Q: What does PBEsol+DMFT give for monoclinic Mg<sub>6</sub>Zr<sub>2</sub>NbPb<sub>3</sub> in C2/m, no. 12?
A: The computed energy band gap is 0.00 eV.

Q: What does DFT-r2SCAN give for Ag4SrPbO4 in C2?
A: The hole conductivity effective mass (directional harmonic mean) is 1.356 m₀, the arithmetic mean of the Voigt and Reuss shear moduli is 11.55 GPa, the isotropic Young's modulus in the Voigt–Reuss–Hill (VRH) scheme is 31.79 GPa, the maximum zone-centre vibrational frequency of the computational cell is 492.4 cm⁻¹, the ν<sub>VRH</sub> is 0.376 and the longitudinal wave velocity of the polycrystalline aggregate is 2.824 km/s.